First-principles data

Compound	Case	Method	Remark	Result
abstraction reaction TaBr5 + CH3 → TaBr4 + CH3Br in the gas phase	-	r²SCAN-D4//ωB97X-D3(BJ)	the same calculation in ωB97M-V missed its lab check on transition metals' reaction enthalpies; strong spin-orbit coupling is left out	enthalpy of reaction at 298 K 3.4 kJ mol⁻¹
gas-phase reaction NiI2 + SiH4 → NiHI + SiH3I	-	ωB97M-V//PBE0-D3(BJ)	not checked against measurements	reaction enthalpy at 298 K 86.6 kJ mol⁻¹; ΔG_rxn at 298 K and 1 bar 76 kJ mol⁻¹; ΔG_rxn at 500 K and 1 bar 67 kJ mol⁻¹; ΔG_rxn at 700 K and 1 bar 57 kJ mol⁻¹
gas-phase protolysis Ru(EtCp)(dmpd) + HCl → Ru(EtCp)Cl + Hdmpd	Hdmpd: 2,4-dimethyl-1,3-pentadiene, dmpd: 2,4-dimethylpentadienyl	r²SCAN-D4//ωB97X-D3(BJ)	the same calculation in ωB97M-V missed its lab check on transition metals' reaction enthalpies	enthalpy of reaction at 298 K 108.4 kJ mol⁻¹
the gas-phase reaction P(OiPr)3 → P(OH)(OiPr)2 + propene	-	ωB97M-V//PBE0-D3(BJ)	not checked against measurements	reaction enthalpy at 298 K 68.4 kJ mol⁻¹; ΔG_rxn at 298 K and 1 bar 11 kJ mol⁻¹; ΔG_rxn at 500 K and 1 bar -29 kJ mol⁻¹; ΔG_rxn at 700 K and 1 bar -70 kJ mol⁻¹
abstraction reaction GaF3 + CH3 → GaF2 + CH3F in the gas phase	-	ωB97M-V//ωB97X-D3(BJ)	-	enthalpy of reaction at 298 K 40.7 kJ mol⁻¹; free enthalpy of reaction ΔrG at 100 °C and 1 bar 35.6 kJ mol⁻¹; free enthalpy of reaction ΔrG at 200 °C and 1 bar 34.9 kJ mol⁻¹; free enthalpy of reaction ΔrG at 300 °C and 1 bar 34.5 kJ mol⁻¹; free enthalpy of reaction ΔrG at 400 °C and 1 bar 34.3 kJ mol⁻¹
gas-phase reaction Al(N(CH3)2)2(acac) → Al(N(CH3)2)(acac) + N(CH3)2	acac: acetylacetonate	rev-vdW-DF2//PBE0-D3(BJ)	not checked against measurements	reaction enthalpy at 298 K 349.4 kJ mol⁻¹
homogeneous gas reaction in which NbBr5 and Al(CH3)3 swap ligands to yield Nb(CH3)Br4 and Al(CH3)2Br	-	r²SCAN-D4//ωB97X-D3(BJ)	not checked against measurements	enthalpy of reaction at 298 K -42.6 kJ mol⁻¹
gas-phase reaction CH3CH(CH3)CHC(CH3)CH3 → CH3C(CH3)CC(CH3)CH3 + H2	-	optB88-vdW//PBE0-D3(BJ)	not checked against measurements	reaction enthalpy at 298 K 134.1 kJ mol⁻¹
gas-phase reaction NiF2 + SiH4 → NiHF + SiH3F	-	PBE0-D3(BJ)	not checked against measurements	reaction enthalpy at 298 K -18.0 kJ mol⁻¹; entropy change of the reaction at 298 K and 1 bar 26 J/(mol K)
the gas-phase reaction CH3NCH2 → CH2NCH2 + H	-	r²SCAN-D4//PBE0-D3(BJ)	not checked against measurements	reaction enthalpy at 298 K 339.8 kJ mol⁻¹
the gas-phase reaction MoHCp(CO)3 → MoCp(CO)3 + H	-	ωB97M-V//PBE0-D3(BJ)	not checked against measurements	reaction enthalpy at 298 K 281.1 kJ mol⁻¹
oxidative addition reaction RhCl3 + SiH4 → RhH(SiH3)Cl3 in the gas phase	-	ωB97M-V//ωB97X-D3(BJ)	this method missed its lab check on transition metals' reaction enthalpies; a ground state's spin is unsure; a species has a lower, rearranged form; the bond is only partly broken in the product	enthalpy of reaction at 298 K -74.8 kJ mol⁻¹; free enthalpy of reaction ΔrG at 100 °C and 1 bar -21.8 kJ mol⁻¹; free enthalpy of reaction ΔrG at 200 °C and 1 bar -7.8 kJ mol⁻¹; free enthalpy of reaction ΔrG at 300 °C and 1 bar 6.0 kJ mol⁻¹; free enthalpy of reaction ΔrG at 400 °C and 1 bar 19.5 kJ mol⁻¹